First-principles data

compound, symmetry, functional, result
lanthanum gold bromide (La4AuBr5), C2/m, r2SCAN+rVV10, Fermi-level DOS projected onto La 5d orbitals (per eV per La atom) 0.84; Fermi-level DOS projected onto La 4f orbitals (per eV per La atom) 0.099; Fermi-level DOS projected onto Au 5d orbitals (per eV per Au atom) 0.10; Fermi-level DOS projected onto Br 4p orbitals (per eV per Br atom) 0.037
iron cobalt tin nitride (FeCo2SnN), P4/mmm, r²SCAN, Fermi-level DOS projected onto Fe 3d orbitals (per eV per Fe atom) 0.27; Fermi-level DOS projected onto Co 3d orbitals (per eV per Co atom) 0.41; Fermi-level DOS projected onto Sn 5s orbitals (per eV per Sn atom) 0.025; Fermi-level DOS projected onto Sn 5p orbitals (per eV per Sn atom) 0.078; Fermi-level DOS projected onto N 2p orbitals (per eV per N atom) 0.092
Sc-Nb-Ga compound Sc2NbGa3, Cmmm, r²SCAN, Fermi-level DOS projected onto Sc 3d orbitals (per eV per Sc atom) 0.82; Fermi-level DOS projected onto Nb 4d orbitals (per eV per Nb atom) 0.79; Fermi-level DOS projected onto Ga 4s orbitals (per eV per Ga atom) 0.033; Fermi-level DOS projected onto Ga 4p orbitals (per eV per Ga atom) 0.25
Na-Eu-Sn compound Na8EuSn6, P21/m, r²SCAN, Fermi-level DOS projected onto Eu 5d orbitals (per eV per Eu atom) 0.20; Fermi-level DOS projected onto Eu 4f orbitals (per eV per Eu atom) 0.39; Fermi-level DOS projected onto Sn 5s orbitals (per eV per Sn atom) 0.025; Fermi-level DOS projected onto Sn 5p orbitals (per eV per Sn atom) 0.24
Y3RhSe2, Immm, r²SCAN, Fermi-level DOS projected onto Y 4d orbitals (per eV per Y atom) 0.73; Fermi-level DOS projected onto Rh 4d orbitals (per eV per Rh atom) 0.13; Fermi-level DOS projected onto Se 4p orbitals (per eV per Se atom) 0.074
W2Ru5Ir, Amm2, r²SCAN, Fermi-level DOS projected onto W 5d orbitals (per eV per W atom) 0.43; Fermi-level DOS projected onto Ru 4d orbitals (per eV per Ru atom) 0.77; Fermi-level DOS projected onto Ir 5d orbitals (per eV per Ir atom) 0.45
Ru-Pt-Zn-Al compound RuPtZnAl, F-43m, r²SCAN, Fermi-level DOS projected onto Ru 4d orbitals (per eV per Ru atom) 0.62; Fermi-level DOS projected onto Pt 5d orbitals (per eV per Pt atom) 0.14; Fermi-level DOS projected onto Zn 3d orbitals (per eV per Zn atom) 0.017; Fermi-level DOS projected onto Al 3p orbitals (per eV per Al atom) 0.14
La2GaAl2, C2/m, r²SCAN, Fermi-level DOS projected onto La 5d orbitals (per eV per La atom) 0.97; Fermi-level DOS projected onto La 4f orbitals (per eV per La atom) 0.066; Fermi-level DOS projected onto Ga 4s orbitals (per eV per Ga atom) 0.014; Fermi-level DOS projected onto Ga 4p orbitals (per eV per Ga atom) 0.19; Fermi-level DOS projected onto Al 3p orbitals (per eV per Al atom) 0.35
YPd4In3, P4/mmm, r²SCAN, Fermi-level DOS projected onto Y 4d orbitals (per eV per Y atom) 0.61; Fermi-level DOS projected onto Pd 4d orbitals (per eV per Pd atom) 0.22; Fermi-level DOS projected onto In 5s orbitals (per eV per In atom) 0.084; Fermi-level DOS projected onto In 5p orbitals (per eV per In atom) 0.39
Sc-Mn-Ir compound Sc2Mn3Ir, C2/m, r²SCAN, Fermi-level DOS projected onto Sc 3d orbitals (per eV per Sc atom) 0.75; Fermi-level DOS projected onto Mn 3d orbitals (per eV per Mn atom) 0.64; Fermi-level DOS projected onto Ir 5d orbitals (per eV per Ir atom) 0.20
Eu-Co-Al compound EuCo2Al9, P6/mmm, r²SCAN, Fermi-level DOS projected onto Eu 5d orbitals (per eV per Eu atom) 0.17; Fermi-level DOS projected onto Eu 4f orbitals (per eV per Eu atom) 0.29; Fermi-level DOS projected onto Co 3d orbitals (per eV per Co atom) 0.18; Fermi-level DOS projected onto Al 3p orbitals (per eV per Al atom) 0.10
strontium yttrium germanide (SrYGe3), Cmcm, r²SCAN, Fermi-level DOS projected onto Sr 4d orbitals (per eV per Sr atom) 0.41; Fermi-level DOS projected onto Y 4d orbitals (per eV per Y atom) 0.69; Fermi-level DOS projected onto Ge 4s orbitals (per eV per Ge atom) 0.036; Fermi-level DOS projected onto Ge 4p orbitals (per eV per Ge atom) 0.29
Ca-Rh-Pd-Sn compound CaRhPdSn2, P4/nmm, r²SCAN, Fermi-level DOS projected onto Ca 3d orbitals (per eV per Ca atom) 0.29; Fermi-level DOS projected onto Rh 4d orbitals (per eV per Rh atom) 0.29; Fermi-level DOS projected onto Pd 4d orbitals (per eV per Pd atom) 0.21; Fermi-level DOS projected onto Sn 5s orbitals (per eV per Sn atom) 0.052; Fermi-level DOS projected onto Sn 5p orbitals (per eV per Sn atom) 0.39
V-Mn-Co-Ga compound VMnCoGa, P-43m, r²SCAN, Fermi-level DOS projected onto V 3d orbitals (per eV per V atom) 0.74; Fermi-level DOS projected onto Mn 3d orbitals (per eV per Mn atom) 0.66; Fermi-level DOS projected onto Co 3d orbitals (per eV per Co atom) 0.45; Fermi-level DOS projected onto Ga 4s orbitals (per eV per Ga atom) 0.007; Fermi-level DOS projected onto Ga 4p orbitals (per eV per Ga atom) 0.10
Sr3CaMn2FeO10, I4mm, r2SCAN+U, Fermi-level DOS projected onto Sr 4d orbitals (per eV per Sr atom) 0.004; Fermi-level DOS projected onto Ca 3d orbitals (per eV per Ca atom) 0.001; Fermi-level DOS projected onto Mn 3d orbitals (per eV per Mn atom) 0.13; Fermi-level DOS projected onto Fe 3d orbitals (per eV per Fe atom) 0.24; Fermi-level DOS projected onto O 2p orbitals (per eV per O atom) 0.098
lanthanum palladium tin germanide (La3PdSn3Ge2), P-62m, r²SCAN, Fermi-level DOS projected onto La 5d orbitals (per eV per La atom) 0.58; Fermi-level DOS projected onto La 4f orbitals (per eV per La atom) 0.085; Fermi-level DOS projected onto Pd 4d orbitals (per eV per Pd atom) 0.25; Fermi-level DOS projected onto Sn 5s orbitals (per eV per Sn atom) 0.076; Fermi-level DOS projected onto Sn 5p orbitals (per eV per Sn atom) 0.32; Fermi-level DOS projected onto Ge 4s orbitals (per eV per Ge atom) 0.050
chromium nickel silicide (CrNi12Si3), P4/mmm, r²SCAN, Fermi-level DOS projected onto Cr 3d orbitals (per eV per Cr atom) 0.91; Fermi-level DOS projected onto Ni 3d orbitals (per eV per Ni atom) 0.63; Fermi-level DOS projected onto Si 3p orbitals (per eV per Si atom) 0.10
Sr-Sn-Bi compound SrSn2Bi2, P21/m, r2SCAN+rVV10, Fermi-level DOS projected onto Sr 4d orbitals (per eV per Sr atom) 0.22; Fermi-level DOS projected onto Sn 5s orbitals (per eV per Sn atom) 0.061; Fermi-level DOS projected onto Sn 5p orbitals (per eV per Sn atom) 0.26; Fermi-level DOS projected onto Bi 6s orbitals (per eV per Bi atom) 0.032; Fermi-level DOS projected onto Bi 6p orbitals (per eV per Bi atom) 0.40
La5As4Br, I4/m, r2SCAN+rVV10, Fermi-level DOS projected onto La 5d orbitals (per eV per La atom) 0.51; Fermi-level DOS projected onto La 4f orbitals (per eV per La atom) 0.086; Fermi-level DOS projected onto As 4s orbitals (per eV per As atom) 0.002; Fermi-level DOS projected onto As 4p orbitals (per eV per As atom) 0.074; Fermi-level DOS projected onto Br 4p orbitals (per eV per Br atom) 0.028
Mn4GaSiC2, P-6m2, r²SCAN, Fermi-level DOS projected onto Mn 3d orbitals (per eV per Mn atom) 0.70; Fermi-level DOS projected onto Ga 4s orbitals (per eV per Ga atom) 0.020; Fermi-level DOS projected onto Ga 4p orbitals (per eV per Ga atom) 0.12; Fermi-level DOS projected onto Si 3p orbitals (per eV per Si atom) 0.20; Fermi-level DOS projected onto C 2p orbitals (per eV per C atom) 0.12
magnesium copper germanide (Mg2Cu3Ge2), C2/m, r²SCAN, Fermi-level DOS projected onto Cu 3d orbitals (per eV per Cu atom) 0.11; Fermi-level DOS projected onto Ge 4s orbitals (per eV per Ge atom) 0.058; Fermi-level DOS projected onto Ge 4p orbitals (per eV per Ge atom) 0.47
niobium indium boride (Nb2InB), R-3m, r²SCAN, Fermi-level DOS projected onto Nb 4d orbitals (per eV per Nb atom) 0.38; Fermi-level DOS projected onto In 5s orbitals (per eV per In atom) 0.005; Fermi-level DOS projected onto In 5p orbitals (per eV per In atom) 0.087; Fermi-level DOS projected onto B 2p orbitals (per eV per B atom) 0.034
U-Co-Sn compound UCo4Sn, F-43m, r²SCAN, Fermi-level DOS projected onto U 6d orbitals (per eV per U atom) 0.16; Fermi-level DOS projected onto U 5f orbitals (per eV per U atom) 2.65; Fermi-level DOS projected onto Co 3d orbitals (per eV per Co atom) 1.05; Fermi-level DOS projected onto Sn 5s orbitals (per eV per Sn atom) 0.034; Fermi-level DOS projected onto Sn 5p orbitals (per eV per Sn atom) 0.22
Ti6Sn5, Immm, r²SCAN, Fermi-level DOS projected onto Ti 3d orbitals (per eV per Ti atom) 1.01; Fermi-level DOS projected onto Sn 5s orbitals (per eV per Sn atom) 0.014; Fermi-level DOS projected onto Sn 5p orbitals (per eV per Sn atom) 0.18